Calculated properties

Calculations on Mo<sub>2</sub>As<sub>2</sub>P (space group No. 8) with r2SCAN yield an electronic density of states near the Fermi level (within about 0.2 eV) of 0.262 states/eV per atom.

With PBEsol, we obtain for CaZn<sub>5</sub>As<sub>4</sub> (space group No. 164) an electronic density of states near the Fermi level (within about 0.2 eV) of 0.159 states/eV per atom.

Calculations on CeZnCd (space group No. 194) with PBEsol yield an electronic density of states near the Fermi level (within about 0.2 eV) of 2.329 states/eV per atom, a spin polarization P close to the Fermi level of 59.94 % and a largest local spin magnetic moment μ<sub>spin</sub> of 0.714 μ_B.

With r2SCAN, we obtain for NiVGe (space group I4/mmm) (on the lattice of TiVGe) an electronic density of states near the Fermi level (within about 0.2 eV) of 0.986 states/eV per atom.

With LDA, we obtain for Rh<sub>5</sub>InAl<sub>4</sub> (space group No. 123) an electronic density of states near the Fermi level (within about 0.2 eV) of 0.268 states/eV per atom.

With r2SCAN, we obtain for strontium ferromolybdate (space group P4/mmm) (remark: doubtful) an electronic density of states near the Fermi level (within about 0.2 eV) of 0.193 states/eV per atom, a spin polarization P close to the Fermi level of -71.75 % and a largest local spin magnetic moment μ<sub>spin</sub> of 4.011 μ_B.

Calculations on Hf<sub>5</sub>Pd (space group No. 65) with PBEsol yield an electronic density of states near the Fermi level (within about 0.2 eV) of 1.186 states/eV per atom.

Calculations on USn (space group Pm-3m) with HSE06 yield an electronic density of states near the Fermi level (within about 0.2 eV) of 0.833 states/eV per atom, a spin polarization P close to the Fermi level of 50.10 % and a largest local spin magnetic moment μ<sub>spin</sub> of 2.822 μ_B.